Computed values

With DFT (r2SCAN), we obtain for Br at an interstitial site in Ga$_2$Ti$_5$N$_3$ (R$\bar{3}$m, #166) (remark: with one Ga atom pushed out of its site, with the framework broken) a binding energy of a single interstitial Br atom of -3.58 eV.
With DFT (r2SCAN), we obtain for Br at an interstitial site in A15 Nb$_3$Si (Pm$\bar{3}$n, #223) (remark: with the framework broken) a binding energy of a single interstitial Br atom of -4.12 eV.
With DFT (r2SCAN), we obtain for interstitial Br in Co9Si4B2 (I-42m) (remark: with the framework broken) a binding energy of a single interstitial Br atom of -5.24 eV.
With DFT (r2SCAN), we obtain for Br at an interstitial site in Ta$_3$SiC$_2$ (P6$_3$/mmc, #194) (remark: with the framework broken) a binding energy of a single interstitial Br atom of -3.97 eV.
Calculations on Br at an interstitial site in monoclinic SrAl$_2$O$_4$ with DFT (r2SCAN) yield a binding energy of a single interstitial Br atom of -2.42 eV, a volume occupied by a single inserted Br atom of 15.4 Å^3 and a change in the cell's net magnetic moment due to a single bromine interstitial of 1 μ_B.
Calculations on interstitial Br in CaNbB4 (P6/mmm) with DFT (r2SCAN) yield a binding energy of a single interstitial Br atom of -7.97 eV, a volume occupied by a single inserted Br atom of 22.4 Å^3 and a change in the cell's net magnetic moment due to a single bromine interstitial of 0.00 μ_B.
Calculations on Br at an interstitial site in SrRh$_2$B$_2$ (Fddd, #70) with DFT (r2SCAN) yield a binding energy of a single interstitial Br atom of -3.66 eV, a volume occupied by a single inserted Br atom of 21.3 Å^3 and a change in the cell's net magnetic moment due to a single bromine interstitial of 0.00 μ_B.
With DFT (r2SCAN), we obtain for Br at an interstitial site in orthorhombic LaInO$_3$ (Pnma, #62) (remark: with one O atom pushed out of its site, with the framework broken) a binding energy of a single interstitial Br atom of -4.72 eV.
With DFT (r2SCAN), we obtain for Br at an interstitial site in MgHf$_3$N$_4$ (Pm$\bar{3}$m, #221) (remark: with the framework broken) a binding energy of a single interstitial Br atom of -9.49 eV.
With r2SCAN+rVV10, we obtain for Br at an interstitial site in ordered Mg$_{0.25}$Hg$_{0.75}$Te (P$\bar{4}$3m, #215) (remark: may include the filling of a band, with the framework broken) a binding energy of a single interstitial Br atom of -0.72 eV.
With DFT (r2SCAN), we obtain for Br at an interstitial site in Sr$_4$Ti$_3$O$_{10}$ (I4/mmm, #139) (remark: with the framework broken) a binding energy of a single interstitial Br atom of -3.64 eV.
Calculations on interstitial Br in Mg3BN3 (P63/mmc) with DFT (r2SCAN) (remark: with the framework broken) yield a binding energy of a single interstitial Br atom of -2.98 eV.
With DFT (r2SCAN), we obtain for Br at an interstitial site in ordered Hf$_{0.25}$Ti$_{0.75}$N (Pm$\bar{3}$m, #221) (remark: with the framework broken) a binding energy of a single interstitial Br atom of -9.19 eV.
With DFT (r2SCAN), we obtain for interstitial Br in LaNi2ZnAl4 (Immm) a binding energy of a single interstitial Br atom of -1.84 eV, a volume occupied by a single inserted Br atom of 34.3 Å^3 and a change in the cell's net magnetic moment due to a single bromine interstitial of 0.00 μ_B.
With DFT (r2SCAN), we obtain for interstitial Br in Mn2Fe7 (P-3m1) (remark: with the framework broken) a binding energy of a single interstitial Br atom of -3.75 eV.
With DFT (r2SCAN), we obtain for Br at an interstitial site in IrO$_3$ (R$\bar{3}$c, #167) (remark: with the framework broken) a binding energy of a single interstitial Br atom of -2.83 eV.